Formula & System & Functional & Remark & Result \\
\hline
freestanding (110)-oriented tetragonal ZrO$_{2}$ (P42/nmc) thin film with a thickness of 6 cation layers & (a, b, c) = (3.6, 3.6, 5.2) Å for indexing, 2:1 F-for-O exchange on both faces, 1 O replaced per face per 26 Å² cell & one-shot HSE06 on r²SCAN+rVV10 orbitals and geometries & this method missed its lab check; it may have no barrier to the lower form; only metastable; the k-mesh can miss a band edge & ionisation potential from the bulk valence band maximum at the higher-vacuum-level face 9.25 eV; IE from the bulk valence band edge (lower-E$_{vac}$ face) 9.20 eV \\
O vacancy with added Se near the amorphous SiO$_{2}$/amorphous InGaZnO$_{4}$ interface (model 2) & within non-crystalline InGaZnO$_{4}$, 1.2 Å from interface no. 1 & HISS & one site in one model; a metastable level in HSE06; the glass itself may hold the carrier; includes a wider rearrangement of the stack; its depth differs with its charge; the same calculation in HSE06 missed its lab check & ε(+2/+1) − E$_{VBM}$, a-InGaZnO$_{4}$ 2.61 eV \\